First-principles data

monoclinic AgCr5S8 (silver chromium sulfide) [P2_1/m]; r2SCAN meta-GGA; n(Ag 4d) per atom summed over filled states: 9.8; Ag 4d-band center vs. VBM (occupied states): -3.14 eV; n(Cr 3d) per atom summed over filled states: 4.7; Cr 3d-band center vs. VBM (occupied states): -2.36 eV; n(S 3p) per atom summed over filled states: 4.7; S 3p-band center vs. VBM (occupied states): -3.20 eV
Cu2FeBr6 [C2/c]; r2SCAN+U+rVV10; n(Cu 3d) per atom summed over filled states: 9.7; copper 3d band centre (filled states only, Fermi level at zero): -2.80 eV; n(Fe 3d) per atom summed over filled states: 6.0; iron 3d band centre (filled states only, Fermi level at zero): -6.64 eV; n(Br 4p) per atom summed over filled states: 5.5; bromine 4p band centre (filled states only, Fermi level at zero): -2.79 eV
orthorhombic intermetallic Ca3AlSn2 [Pnma]; r2SCAN meta-GGA; n(Al 3p) per atom summed over filled states: 2.6; aluminum 3p band centre (filled states only, Fermi level at zero): -2.85 eV; n(Sn 5s) per atom summed over filled states: 1.5; tin 5s band centre (filled states only, Fermi level at zero): -7.25 eV; n(Sn 5p) per atom summed over filled states: 3.9; tin 5p band centre (filled states only, Fermi level at zero): -1.86 eV
monoclinic intermetallic Pd4Zn3In2 [C2/m]; r2SCAN meta-GGA; n(In 5p) per atom summed over filled states: 2.6; indium 5p band centre (filled states only, Fermi level at zero): -3.84 eV
Mg8IrAu2 [C2/m]; r2SCAN meta-GGA; n(Ir 5d) per atom summed over filled states: 8.8; iridium 5d band centre (filled states only, Fermi level at zero): -2.29 eV; n(Au 5d) per atom summed over filled states: 9.8; gold 5d band centre (filled states only, Fermi level at zero): -5.25 eV
tetragonal intermetallic Ca2Ag4ZnGa3 [P-4m2]; r2SCAN meta-GGA; n(Ag 4d) per atom summed over filled states: 9.8; silver 4d band centre (filled states only, Fermi level at zero): -5.32 eV; n(Zn 3d) per atom summed over filled states: 10; zinc 3d band centre (filled states only, Fermi level at zero): -7.52 eV; n(Ga 4s) per atom summed over filled states: 1.5; gallium 4s band centre (filled states only, Fermi level at zero): -6.35 eV
tetragonal Nb2VFe5B2 (niobium vanadium iron boride) [P4/mbm]; r2SCAN meta-GGA; n(Nb 4d) per atom summed over filled states: 4.2; niobium 4d band centre (filled states only, Fermi level at zero): -2.98 eV; n(V 3d) per atom summed over filled states: 3.9; vanadium 3d band centre (filled states only, Fermi level at zero): -2.38 eV; n(Fe 3d) per atom summed over filled states: 6.8; iron 3d band centre (filled states only, Fermi level at zero): -2.31 eV
orthorhombic intermetallic BaPtAuAl5 [Imm2]; r2SCAN meta-GGA; n(Ba 5p) per atom summed over filled states: 5.9; barium 5p band centre (filled states only, Fermi level at zero): -13.47 eV; n(Pt 5d) per atom summed over filled states: 9.1; platinum 5d band centre (filled states only, Fermi level at zero): -4.47 eV; n(Au 5d) per atom summed over filled states: 9.5; gold 5d band centre (filled states only, Fermi level at zero): -6.22 eV
LiCuPa2S5 [Cmc21]; r2SCAN meta-GGA; n(Cu 3d) per atom summed over filled states: 9.6; Cu 3d-band center vs. VBM (occupied states): -2.88 eV; n(Pa 6d) per atom summed over filled states: 2.6; n(Pa 5f) per atom summed over filled states: 1.7; Pa 5f-band center vs. VBM (occupied states): -1.44 eV; n(S 3p) per atom summed over filled states: 4.5
trigonal Sn3As2S6 [P-3]; r2SCAN+rVV10; n(S 3p) per atom summed over filled states: 4.5; S 3p-band center vs. VBM (occupied states): -4.06 eV
triclinic C8H6ClN3O2S4 [P-1]; r2SCAN+rVV10; n(C 2p) per atom summed over filled states: 2.5; C 2p-band center vs. VBM (occupied states): -5.49 eV; n(H 1s) per atom summed over filled states: 0.6; H 1s-band center vs. VBM (occupied states): -5.32 eV; n(O 2p) per atom summed over filled states: 4.7; O 2p-band center vs. VBM (occupied states): -3.46 eV
trigonal AmTc2O8 (americium technetium oxide) [P-3m1]; r2SCAN+rVV10; n(Am 6d) per atom summed over filled states: 1.0; americium 6d band centre (filled states only, Fermi level at zero): -5.90 eV; n(Am 5f) per atom summed over filled states: 6.4; americium 5f band centre (filled states only, Fermi level at zero): -0.53 eV; n(Tc 4d) per atom summed over filled states: 4.3; technetium 4d band centre (filled states only, Fermi level at zero): -7.22 eV
monoclinic MgIrO4 (magnesium iridium oxide) [P2_1/c]; r2SCAN meta-GGA; n(Ir 5d) per atom summed over filled states: 6.1; iridium 5d band centre (filled states only, Fermi level at zero): -5.05 eV; n(O 2p) per atom summed over filled states: 4.9; oxygen 2p band centre (filled states only, Fermi level at zero): -3.64 eV
tetragonal BiU3O4 (bismuth uranium oxide) [P4/mmm]; r2SCAN+U; n(Bi 6s) per atom summed over filled states: 1.6; bismuth 6s band centre (filled states only, Fermi level at zero): -10.68 eV; n(Bi 6p) per atom summed over filled states: 3.5; bismuth 6p band centre (filled states only, Fermi level at zero): -2.12 eV; n(U 6d) per atom summed over filled states: 1.6; uranium 6d band centre (filled states only, Fermi level at zero): -5.11 eV
Pd4CuAgAu2 [P4/mmm]; r2SCAN meta-GGA; n(Au 5d) per atom summed over filled states: 9.7; gold 5d band centre (filled states only, Fermi level at zero): -4.10 eV
orthorhombic intermetallic Sc2Pd3In5 [Cmc2_1]; r2SCAN meta-GGA; n(In 5p) per atom summed over filled states: 2.2; indium 5p band centre (filled states only, Fermi level at zero): -3.05 eV
tetragonal intermetallic ScIr2Ga [P4/mmm]; r2SCAN meta-GGA; n(Ga 4p) per atom summed over filled states: 2.3; gallium 4p band centre (filled states only, Fermi level at zero): -4.98 eV
monoclinic chromium antimony trisulfide [P2_1/m]; r2SCAN+rVV10; n(Cr 3d) per atom summed over filled states: 4.7; Cr 3d-band center vs. VBM (occupied states): -2.96 eV; n(Sb 5s) per atom summed over filled states: 1.8; Sb 5s-band center vs. VBM (occupied states): -9.08 eV; n(Sb 5p) per atom summed over filled states: 2.4; n(S 3p) per atom summed over filled states: 4.6
tetragonal Rb2KZnF6 (rubidium potassium zinc fluoride) [I4/m]; r2SCAN meta-GGA; n(Rb 4p) per atom summed over filled states: 6.0; rubidium 4p band centre (filled states only, Fermi level at zero): -7.81 eV; n(K 3p) per atom summed over filled states: 6.0; potassium 3p band centre (filled states only, Fermi level at zero): -10.07 eV; n(Zn 3d) per atom summed over filled states: 9.7; zinc 3d band centre (filled states only, Fermi level at zero): -4.64 eV
triclinic C30H30N2O16Y2 [P-1]; r2SCAN+rVV10; n(N 2p) per atom summed over filled states: 2.9; N 2p-band center vs. VBM (occupied states): -3.91 eV; n(H 1s) per atom summed over filled states: 0.6; H 1s-band center vs. VBM (occupied states): -5.05 eV; n(Y 4d) per atom summed over filled states: 1.1; Y 4d-band center vs. VBM (occupied states): -3.40 eV
Fe7(AsO4)6 [P-1]; r2SCAN+U; n(Fe 3d) per atom summed over filled states: 5.8; Fe 3d-band center vs. VBM (occupied states): -5.39 eV; n(As 4s) per atom summed over filled states: 0.5; As 4s-band center vs. VBM (occupied states): -10.40 eV; n(As 4p) per atom summed over filled states: 1.2; As 4p-band center vs. VBM (occupied states): -6.44 eV
fluoro-tremolite Ca2Mg5Si8O22F2; r2SCAN meta-GGA; n(Si 3p) per atom summed over filled states: 0.9; Si 3p-band center vs. VBM (occupied states): -4.52 eV; n(O 2p) per atom summed over filled states: 5.3; O 2p-band center vs. VBM (occupied states): -2.64 eV; n(F 2p) per atom summed over filled states: 5.8; F 2p-band center vs. VBM (occupied states): -3.38 eV
orthorhombic Sr2Au2Sb (strontium gold antimonide) [Immm]; r2SCAN+rVV10; n(Au 5d) per atom summed over filled states: 9.8; gold 5d band centre (filled states only, Fermi level at zero): -4.99 eV; n(Sb 5s) per atom summed over filled states: 1.8; antimony 5s band centre (filled states only, Fermi level at zero): -9.61 eV; n(Sb 5p) per atom summed over filled states: 4.4; antimony 5p band centre (filled states only, Fermi level at zero): -2.87 eV
Zr4NbGa3 [I4/mcm]; r2SCAN meta-GGA; n(Ga 4p) per atom summed over filled states: 2.4; gallium 4p band centre (filled states only, Fermi level at zero): -2.13 eV